DFT results

1. NaAgI₂O₆ (#7): DFT-PBEsol mean bond length between the Ag site and its 4 nearest neighbours 2.329 Å
2. Ag2TaNbO6 (C2): DFT-r2SCAN mean bond length between the Ag site and its 4 nearest neighbours 2.573 Å
3. AgBiV₂O₇ (#5): DFT-PBEsol mean bond length between the Ag site and its 4 nearest neighbours 2.386 Å